Calculated properties

1. SiSSe [C2/m], -3% biaxial strain in the (001) plane: DD-r²SCANH calculated smallest direct gap 4.571 eV